orthorhombic Cu2GeSe3, r2SCAN structure, axes a < c < b by r²SCAN (remark: it has a gap, or nearly one, in some functional, so may be no metal) → areal ballistic conductance for transport normal to the (111) plane 0.0793 ×10¹⁵ S/m²
CrB-type YSi (Cmcm) by LAK (remark: not checked against measurements) → areal ballistic conductance for transport normal to the (001) plane 0.689 ×10¹⁵ S/m², areal ballistic conductance for transport normal to the (100) plane 0.189 ×10¹⁵ S/m², areal ballistic conductance for transport normal to the (010) plane 0.280 ×10¹⁵ S/m², areal ballistic conductance for transport normal to the (110) plane 0.208 ×10¹⁵ S/m², areal ballistic conductance for transport normal to the (101) plane 0.530 ×10¹⁵ S/m², areal ballistic conductance for transport normal to the (011) plane 0.653 ×10¹⁵ S/m²
cubic Y3Ni6Al2 (Im-3m, No. 229), r2SCAN structure by GGA-PBEsol → areal ballistic conductance for transport normal to the (001) plane 0.285 ×10¹⁵ S/m², areal ballistic conductance for transport normal to the (110) plane 0.289 ×10¹⁵ S/m², areal ballistic conductance for transport normal to the (111) plane 0.294 ×10¹⁵ S/m²
CaZn5 (P6/mmm) by GGA-PBEsol (remark: not checked against measurements) → areal ballistic conductance for transport normal to the (0001) plane 0.585 ×10¹⁵ S/m², areal ballistic conductance for transport normal to the (10-10) plane 0.577 ×10¹⁵ S/m², areal ballistic conductance for transport normal to the (11-20) plane 0.606 ×10¹⁵ S/m², areal ballistic conductance for transport normal to the (10-11) plane 0.671 ×10¹⁵ S/m², mean ballistic G/A, averaged over all planes 0.640 ×10¹⁵ S/m²
Lu5NiPb3 (P63/mcm), r2SCAN structure by GGA-PBEsol → areal ballistic conductance for transport normal to the (0001) plane 0.426 ×10¹⁵ S/m², areal ballistic conductance for transport normal to the (10-10) plane 0.288 ×10¹⁵ S/m², areal ballistic conductance for transport normal to the (11-20) plane 0.287 ×10¹⁵ S/m², areal ballistic conductance for transport normal to the (10-11) plane 0.375 ×10¹⁵ S/m²
orthorhombic La3Ni3Zn (Cmcm, No. 63), r2SCAN structure, axes a < b < c by HSE → areal ballistic conductance for transport normal to the (111) plane 0.429 ×10¹⁵ S/m²
L10 PtZn, r2SCAN structure by HSE → areal ballistic conductance for transport normal to the (001) plane 0.863 ×10¹⁵ S/m², areal ballistic conductance for transport normal to the (100) plane 0.644 ×10¹⁵ S/m², areal ballistic conductance for transport normal to the (110) plane 0.586 ×10¹⁵ S/m², areal ballistic conductance for transport normal to the (101) plane 0.712 ×10¹⁵ S/m², areal ballistic conductance for transport normal to the (111) plane 0.665 ×10¹⁵ S/m²
Heusler Cu2HfAl (Fm-3m), r2SCAN structure by GGA-PBEsol → areal ballistic conductance for transport normal to the (001) plane 0.599 ×10¹⁵ S/m², areal ballistic conductance for transport normal to the (110) plane 0.637 ×10¹⁵ S/m², areal ballistic conductance for transport normal to the (111) plane 0.677 ×10¹⁵ S/m²
rock-salt YP, r2SCAN structure by HSE (remark: its Fermi surface is small, so slight doping could change this greatly) → areal ballistic conductance for transport normal to the (001) plane 0.0469 ×10¹⁵ S/m², areal ballistic conductance for transport normal to the (110) plane 0.0481 ×10¹⁵ S/m², areal ballistic conductance for transport normal to the (111) plane 0.0487 ×10¹⁵ S/m²
Y3Ir (Pnma), r2SCAN structure, axes c < a < b by GGA-PBEsol → areal ballistic conductance for transport normal to the (001) plane 0.227 ×10¹⁵ S/m², areal ballistic conductance for transport normal to the (100) plane 0.227 ×10¹⁵ S/m², areal ballistic conductance for transport normal to the (010) plane 0.232 ×10¹⁵ S/m², areal ballistic conductance for transport normal to the (110) plane 0.229 ×10¹⁵ S/m², areal ballistic conductance for transport normal to the (101) plane 0.222 ×10¹⁵ S/m², areal ballistic conductance for transport normal to the (011) plane 0.231 ×10¹⁵ S/m²
Ag (Fm-3m), r2SCAN structure by r2SCAN + spin-orbit coupling → areal ballistic conductance for transport normal to the (001) plane 0.855 ×10¹⁵ S/m², areal ballistic conductance for transport normal to the (110) plane 0.907 ×10¹⁵ S/m², areal ballistic conductance for transport normal to the (111) plane 0.865 ×10¹⁵ S/m²
Al3Ni (Pnma), r2SCAN structure, axes c < a < b by GGA-PBEsol → areal ballistic conductance for transport normal to the (001) plane 0.494 ×10¹⁵ S/m², areal ballistic conductance for transport normal to the (100) plane 0.439 ×10¹⁵ S/m², areal ballistic conductance for transport normal to the (010) plane 0.562 ×10¹⁵ S/m², areal ballistic conductance for transport normal to the (110) plane 0.507 ×10¹⁵ S/m², areal ballistic conductance for transport normal to the (101) plane 0.475 ×10¹⁵ S/m², areal ballistic conductance for transport normal to the (011) plane 0.509 ×10¹⁵ S/m²
orthorhombic ZrMoSi (Pnma, No. 62), r2SCAN structure, axes b < a < c by r²SCAN → areal ballistic conductance for transport normal to the (001) plane 0.354 ×10¹⁵ S/m², areal ballistic conductance for transport normal to the (100) plane 0.396 ×10¹⁵ S/m², areal ballistic conductance for transport normal to the (010) plane 0.307 ×10¹⁵ S/m², areal ballistic conductance for transport normal to the (110) plane 0.322 ×10¹⁵ S/m², areal ballistic conductance for transport normal to the (101) plane 0.376 ×10¹⁵ S/m², areal ballistic conductance for transport normal to the (011) plane 0.307 ×10¹⁵ S/m²
tetragonal YAgSb2 (P4/nmm, No. 129), r2SCAN structure by r2SCAN + spin-orbit coupling → areal ballistic conductance for transport normal to the (001) plane 0.104 ×10¹⁵ S/m², areal ballistic conductance for transport normal to the (100) plane 0.340 ×10¹⁵ S/m², areal ballistic conductance for transport normal to the (110) plane 0.300 ×10¹⁵ S/m², areal ballistic conductance for transport normal to the (101) plane 0.320 ×10¹⁵ S/m², areal ballistic conductance for transport normal to the (111) plane 0.290 ×10¹⁵ S/m²
TiCu4 (Pnma), r2SCAN structure, axes b < a < c by GGA-PBEsol → areal ballistic conductance for transport normal to the (001) plane 0.445 ×10¹⁵ S/m², areal ballistic conductance for transport normal to the (100) plane 0.453 ×10¹⁵ S/m², areal ballistic conductance for transport normal to the (010) plane 0.550 ×10¹⁵ S/m², areal ballistic conductance for transport normal to the (110) plane 0.510 ×10¹⁵ S/m², areal ballistic conductance for transport normal to the (101) plane 0.444 ×10¹⁵ S/m², areal ballistic conductance for transport normal to the (011) plane 0.531 ×10¹⁵ S/m²
hexagonal K2Ni12As7 (P-6, No. 174), r2SCAN structure by GGA-PBEsol → areal ballistic conductance for transport normal to the (0001) plane 0.560 ×10¹⁵ S/m², areal ballistic conductance for transport normal to the (10-10) plane 0.240 ×10¹⁵ S/m², areal ballistic conductance for transport normal to the (11-20) plane 0.238 ×10¹⁵ S/m², areal ballistic conductance for transport normal to the (10-11) plane 0.516 ×10¹⁵ S/m²
RhBe (Pm-3m) by RPBE (remark: not checked against measurements) → areal ballistic conductance for transport normal to the (001) plane 1.34 ×10¹⁵ S/m², areal ballistic conductance for transport normal to the (110) plane 1.37 ×10¹⁵ S/m², areal ballistic conductance for transport normal to the (111) plane 1.38 ×10¹⁵ S/m², mean ballistic G/A, averaged over all planes 1.36 ×10¹⁵ S/m²
AlB2-type ScB2, r2SCAN structure by r²SCAN → areal ballistic conductance for transport normal to the (0001) plane 0.643 ×10¹⁵ S/m², areal ballistic conductance for transport normal to the (10-10) plane 0.732 ×10¹⁵ S/m², areal ballistic conductance for transport normal to the (11-20) plane 0.728 ×10¹⁵ S/m², areal ballistic conductance for transport normal to the (10-11) plane 0.709 ×10¹⁵ S/m²
orthorhombic TaIrSi (Pnma, No. 62), r2SCAN structure, axes b < a < c by r²SCAN → areal ballistic conductance for transport normal to the (111) plane 0.173 ×10¹⁵ S/m²
tetragonal Zr2Ni2Sn (P4_2/mnm, No. 136), r2SCAN structure by HSE → areal ballistic conductance for transport normal to the (001) plane 0.312 ×10¹⁵ S/m², areal ballistic conductance for transport normal to the (100) plane 0.216 ×10¹⁵ S/m², areal ballistic conductance for transport normal to the (110) plane 0.206 ×10¹⁵ S/m², areal ballistic conductance for transport normal to the (101) plane 0.274 ×10¹⁵ S/m², areal ballistic conductance for transport normal to the (111) plane 0.258 ×10¹⁵ S/m²
Zr5Sn4 (P63/mcm), r2SCAN structure by r²SCAN → areal ballistic conductance for transport normal to the (0001) plane 0.408 ×10¹⁵ S/m², areal ballistic conductance for transport normal to the (10-10) plane 0.245 ×10¹⁵ S/m², areal ballistic conductance for transport normal to the (11-20) plane 0.248 ×10¹⁵ S/m², areal ballistic conductance for transport normal to the (10-11) plane 0.371 ×10¹⁵ S/m²
orthorhombic Lu3Cu4Ge4 (Immm, No. 71), r2SCAN structure, axes a < b < c by HSE → areal ballistic conductance for transport normal to the (111) plane 0.288 ×10¹⁵ S/m²
hexagonal TlMo3Te3 (P6_3/m, No. 176), r2SCAN structure by r²SCAN (remark: without dispersion, so weakly bound layers or chains may lie too far apart; its Fermi surface is small, so slight doping could change this greatly) → areal ballistic conductance for transport normal to the (0001) plane 0.0951 ×10¹⁵ S/m², areal ballistic conductance for transport normal to the (10-10) plane 0.00608 ×10¹⁵ S/m², areal ballistic conductance for transport normal to the (11-20) plane 0.00620 ×10¹⁵ S/m², areal ballistic conductance for transport normal to the (10-11) plane 0.0835 ×10¹⁵ S/m²
hexagonal LuNiPb (P-62m, No. 189), r2SCAN structure by r²SCAN → areal ballistic conductance for transport normal to the (0001) plane 0.519 ×10¹⁵ S/m², areal ballistic conductance for transport normal to the (10-10) plane 0.174 ×10¹⁵ S/m², areal ballistic conductance for transport normal to the (11-20) plane 0.170 ×10¹⁵ S/m², areal ballistic conductance for transport normal to the (10-11) plane 0.469 ×10¹⁵ S/m²
Cr3Si-type Mo3Al by LAK (remark: not checked against measurements) → areal ballistic conductance for transport normal to the (001) plane 0.581 ×10¹⁵ S/m², areal ballistic conductance for transport normal to the (110) plane 0.507 ×10¹⁵ S/m², areal ballistic conductance for transport normal to the (111) plane 0.519 ×10¹⁵ S/m², mean ballistic G/A, averaged over all planes 0.536 ×10¹⁵ S/m²
Sb (Pm-3m), r2SCAN structure by r²SCAN (remark: without dispersion, so weakly bound layers or chains may lie too far apart; the lattice has imaginary phonons at 295 K in one or more functionals) → areal ballistic conductance for transport normal to the (001) plane 0.878 ×10¹⁵ S/m², areal ballistic conductance for transport normal to the (110) plane 1.05 ×10¹⁵ S/m², areal ballistic conductance for transport normal to the (111) plane 1.16 ×10¹⁵ S/m²
tetragonal Mg2Ir5AlB2 (P4/mbm, No. 127), r2SCAN structure by LAK → areal ballistic conductance for transport normal to the (001) plane 0.633 ×10¹⁵ S/m², areal ballistic conductance for transport normal to the (100) plane 0.360 ×10¹⁵ S/m², areal ballistic conductance for transport normal to the (110) plane 0.348 ×10¹⁵ S/m², areal ballistic conductance for transport normal to the (101) plane 0.617 ×10¹⁵ S/m², areal ballistic conductance for transport normal to the (111) plane 0.606 ×10¹⁵ S/m²
tetragonal SrIrGe3 (I4mm, No. 107), r2SCAN structure by LAK → areal ballistic conductance for transport normal to the (001) plane 0.450 ×10¹⁵ S/m², areal ballistic conductance for transport normal to the (100) plane 0.327 ×10¹⁵ S/m², areal ballistic conductance for transport normal to the (110) plane 0.321 ×10¹⁵ S/m², areal ballistic conductance for transport normal to the (101) plane 0.367 ×10¹⁵ S/m², areal ballistic conductance for transport normal to the (111) plane 0.341 ×10¹⁵ S/m²
orthorhombic Zr2Ga3 (Fdd2, No. 43), r2SCAN structure, axes c < a < b by HSE → areal ballistic conductance for transport normal to the (111) plane 0.428 ×10¹⁵ S/m²
tetragonal Zr5Te4 (I4/m, No. 87), r2SCAN structure by GGA-PBEsol → areal ballistic conductance for transport normal to the (001) plane 0.288 ×10¹⁵ S/m², areal ballistic conductance for transport normal to the (100) plane 0.301 ×10¹⁵ S/m², areal ballistic conductance for transport normal to the (110) plane 0.295 ×10¹⁵ S/m², areal ballistic conductance for transport normal to the (101) plane 0.286 ×10¹⁵ S/m², areal ballistic conductance for transport normal to the (111) plane 0.285 ×10¹⁵ S/m²
orthorhombic CuS2 (Pnnm, No. 58) by LAK (remark: not checked against measurements) → areal ballistic conductance for transport normal to the (001) plane 0.579 ×10¹⁵ S/m², areal ballistic conductance for transport normal to the (100) plane 0.712 ×10¹⁵ S/m², areal ballistic conductance for transport normal to the (010) plane 0.493 ×10¹⁵ S/m², areal ballistic conductance for transport normal to the (110) plane 0.663 ×10¹⁵ S/m², areal ballistic conductance for transport normal to the (101) plane 0.610 ×10¹⁵ S/m², areal ballistic conductance for transport normal to the (011) plane 0.578 ×10¹⁵ S/m²
hexagonal SnNb3S6 (P6_3/mcm, No. 193), r2SCAN structure by LAK → areal ballistic conductance for transport normal to the (0001) plane 0.0445 ×10¹⁵ S/m², areal ballistic conductance for transport normal to the (10-10) plane 0.248 ×10¹⁵ S/m², areal ballistic conductance for transport normal to the (11-20) plane 0.248 ×10¹⁵ S/m², areal ballistic conductance for transport normal to the (10-11) plane 0.235 ×10¹⁵ S/m²